Cu4InSn2Bi (Pmm2) was studied in LDA, where its density of states N(E) averaged over approximately E_F ± 0.4 eV equals 0.342 states/eV per atom.

Within PBEsol, tantalum carbide (I4/mmm) (ε_biaxial = -1.6%, strain plane (001)) is found to have a density of states N(E) averaged over approximately E_F ± 0.4 eV of 0.300 states/eV per atom.

Within mBEEF, YbMgSi (Pnma) is found to have a density of states N(E) averaged over approximately E_F ± 0.4 eV of 0.078 states/eV per atom.

Within r2SCAN, In-site Mg in Zr6CoIn2 (P-62m) (doped with 25% magnesium) is found to have a density of states N(E) averaged over approximately E_F ± 0.4 eV of 1.073 states/eV per atom.

Within r²SCAN+D3(BJ), S-site O (site 2 of 5) in Hf4S5Se2Te (Cm) (1/20 substitution) (remark: doubtful: the average over energy may be far from the value at the Fermi level itself, and can even change the other way) is found to have a density of states N(E) averaged over approximately E_F ± 0.4 eV of 0.127 states/eV per atom.

Se-site Te (site 3 of 4) in 4H-niobium diselenide (1/24 substitution) was studied in vdW-DF2, where its density of states N(E) averaged over approximately E_F ± 0.4 eV equals 0.774 states/eV per atom.

ScRh6As4 (P-6m2) was studied in LDA, where its density of states N(E) averaged over approximately E_F ± 0.4 eV equals 0.551 states/eV per atom.

Within AM05, FeCoAl (P3m1) is found to have a density of states N(E) averaged over approximately E_F ± 0.4 eV of 0.799 states/eV per atom, a spin polarisation in the vicinity of the Fermi level of -11.98 % and a maximum site-projected spin moment of 2.587 Bohr magnetons.

Within rev-vdW-DF2, Nb-site Sc in D022 niobium trialuminide (I4/mmm) (doped with 11.1% scandium) is found to have a density of states N(E) averaged over approximately E_F ± 0.4 eV of 0.230 states/eV per atom.

A neutral vacant Sn site (site 3 of 3) in Sn3Si4 (C2/m) (simulation box of 42 atoms) was studied in r2SCAN, where its density of states N(E) averaged over approximately E_F ± 0.4 eV equals 0.141 states/eV per atom.

dinickel germanide (P-62m) was studied in LDA, where its density of states N(E) averaged over approximately E_F ± 0.4 eV equals 0.480 states/eV per atom.

Within r2SCAN, a neutral Pt vacancy in CrPt2 (Fmmm) (36-atom cell) is found to have a density of states N(E) averaged over approximately E_F ± 0.4 eV of 0.665 states/eV per atom, a spin polarisation in the vicinity of the Fermi level of 0.77 %, a total spin magnetic moment of the cell of 0.217 Bohr magnetons and a maximum site-projected spin moment of 3.044 Bohr magnetons.

Ag4Cu2Ni3 (Cm) was studied in WC, where its density of states N(E) averaged over approximately E_F ± 0.4 eV equals 0.911 states/eV per atom, its spin polarisation in the vicinity of the Fermi level equals -23.84 % and its maximum site-projected spin moment equals 0.332 Bohr magnetons.

Within r2SCAN, NbMoS2Se2 (Pmm2) is found to have a density of states N(E) averaged over approximately E_F ± 0.4 eV of 0.481 states/eV per atom.

Ti-site Mn in titanium diboride (P-3m1) (1/18 substitution) was studied in r2SCAN, where its density of states N(E) averaged over approximately E_F ± 0.4 eV equals 0.146 states/eV per atom, its spin polarisation in the vicinity of the Fermi level equals 21.19 %, its total spin magnetic moment of the cell equals 3.555 Bohr magnetons and its maximum site-projected spin moment equals 3.202 Bohr magnetons.

The neutral Fe interstitial in rock-salt indium arsenide (simulation box of 32 atoms) was studied in OFR2, where its density of states N(E) averaged over approximately E_F ± 0.4 eV equals 0.486 states/eV per atom, its spin polarisation in the vicinity of the Fermi level equals 1.71 %, its total spin magnetic moment of the cell equals 3.013 Bohr magnetons and its maximum site-projected spin moment equals 2.212 Bohr magnetons.

Within r2SCAN, O-site F (site 1 of 2) in Ir2CuO6 (P42/mnm) (1/24 substitution) is found to have a density of states N(E) averaged over approximately E_F ± 0.4 eV of 0.666 states/eV per atom.

Within r²SCAN+SOC, Sc-site W in ScZrTe (P4/nmm) (1/8 substitution) is found to have a density of states N(E) averaged over approximately E_F ± 0.4 eV of 0.681 states/eV per atom.

A neutral vacant Rh site in La2Rh3Ge (P63/mmc) (simulation box of 36 atoms) was studied in HSE06, where its density of states N(E) averaged over approximately E_F ± 0.4 eV equals 0.522 states/eV per atom.

A neutral Al-on-Cu antisite defect in HfZrPd2Cu2Al2 (P-4m2) (simulation box of 32 atoms) was studied in PBEsol, where its density of states N(E) averaged over approximately E_F ± 0.4 eV equals 0.328 states/eV per atom.

Pd4CuIn3 (P4/mmm) was studied in PBEsol, where its density of states N(E) averaged over approximately E_F ± 0.4 eV equals 0.333 states/eV per atom.

Within PBEsol, a neutral vacant K site in K2TaSnO6 (Fm-3m) (simulation box of 30 atoms) is found to have a density of states N(E) averaged over approximately E_F ± 0.4 eV of 0.591 states/eV per atom.

Si substituting for Al in MnCu2Al Heusler alloy (Fm-3m) (25% Si) was studied in PBEsol+SOC (remark: doubtful: the k-mesh, or the interpolation on it, may be too coarse), where its density of states N(E) averaged over approximately E_F ± 0.4 eV equals 0.380 states/eV per atom.

A neutral vacant Li site in LiCa2RuO6 (P21/c) (simulation box of 40 atoms) was studied in optPBE-vdW, where its density of states N(E) averaged over approximately E_F ± 0.4 eV equals 0.481 states/eV per atom, its spin polarisation in the vicinity of the Fermi level equals 25.38 %, its total spin magnetic moment of the cell equals 2.555 Bohr magnetons and its maximum site-projected spin moment equals 0.397 Bohr magnetons.

Within r2SCAN, BaPd6Sb4 (P-6m2) is found to have a density of states N(E) averaged over approximately E_F ± 0.4 eV of 0.465 states/eV per atom.

Within HSE06, C-site O in Nb8CN4 (P4/mmm) (1/4 substitution) is found to have a density of states N(E) averaged over approximately E_F ± 0.4 eV of 0.473 states/eV per atom.

Within r2SCAN, InCu3Au4Sn4 (C2/m) is found to have a density of states N(E) averaged over approximately E_F ± 0.4 eV of 0.328 states/eV per atom.

A neutral vacant Co site (next to 4 Co and 8 Pt) in Co3Pt5 (Cmmm) (simulation box of 32 atoms) was studied in PBEsol, where its density of states N(E) averaged over approximately E_F ± 0.4 eV equals 1.250 states/eV per atom, its spin polarisation in the vicinity of the Fermi level equals -44.86 %, its total spin magnetic moment of the cell equals 27.69 Bohr magnetons and its maximum site-projected spin moment equals 1.964 Bohr magnetons.

NiRu4 (I4/mmm) was studied in r2SCAN, where its density of states N(E) averaged over approximately E_F ± 0.4 eV equals 1.121 states/eV per atom.

C-site B in Ti6C2O (P42/mnm) (doped with 25% boron) was studied in HSEsol, where its density of states N(E) averaged over approximately E_F ± 0.4 eV equals 0.398 states/eV per atom.

V5FeC2 (Pmn21) was studied in r2SCAN, where its density of states N(E) averaged over approximately E_F ± 0.4 eV equals 0.879 states/eV per atom and its alloy formation enthalpy from the Pnma parent compounds V3C and Fe3C equals 42.37 meV atom⁻¹.

Within LDA, a neutral vacant Ca site in Ca2RhZn3 (R-3m) (simulation box of 24 atoms) is found to have a density of states N(E) averaged over approximately E_F ± 0.4 eV of 0.492 states/eV per atom.